Simulation summary

(110) Ir3FeMn5 surface (Cmcm, No. 63) / r2SCAN / surface energy σ: 2.2 J/m^2
WBa2PN5 (Pnma, No. 62) / r2SCAN / magnetization M: 0.0 μB/atom
GeMoSe5 (P1, No. 1), NM calculation / r²SCAN+rVV10 / theoretical band-gap energy: 1.1 eV
antimony arsenide (Pnma, No. 62) / r²SCAN+rVV10 / magnetization M: 0.0 μB/atom
PdTe2 (Pa-3), double counting: fixed, bands: pbesol, kelvin: 600 / PBEsol+DMFT at 600 K with a fixed double counting / magnetic-ion character at the poorer band edge in DMFT, set to 0 if gapless or if a wide band determines the gap: 0.00 %
Fe9Al13Ge2 (C2/m) / r2SCAN / formation energy per atom: -0.2 eV per atom
TaBF8 (P21) / r²SCAN+rVV10 / V/N: 13 A^3/atom
CaSiAs2S6 (C2) / r2SCAN / V/N: 27 A^3/atom
BaSrVWO6 (R-3) / the RPA on the spins' coupling (on r²SCAN+U's orbitals) / RPA ferromagnetic stabilization energy: -197 meV per magnetic atom
potassamide (P21/m, No. 11) / r2SCAN / crystal density: 1.75 g cm⁻³ / cohesive energy of the solid: 3.00 eV per atom [experiment: density 1.64 g/cm³ (298 K)]
HfO5C2 (Pnma, No. 62) / r²SCAN+rVV10 / formation energy per atom: -2.1 eV per atom
BeAl2O4 (Pnma) / r²SCAN+rVV10 / crystal density: 3.73 g cm⁻³ / formation energy with respect to competing phases: -17 meV/atom / cohesive energy of the solid: 6.53 eV per atom [experiment: density 3.75 g/cm³ (chrysoberyl, from specific gravity)]
Ti4FeC3 (Pmma), no spin / r2SCAN / V/N: 11 A^3/atom
CrVGe2 (Amm2, No. 38) / r2SCAN / crystal density: 6.34 g cm⁻³ / formation energy with respect to competing phases: 79 meV/atom / cohesive energy of the solid: 4.07 eV per atom / N(EF): 0.47 per eV per atom
FeScAlCrTe6 (Cm) / r²SCAN+rVV10 / V/N: 29 A^3/atom
ZrPtY2O6 (C2/m, No. 12) / r2SCAN / V/N: 14 A^3/atom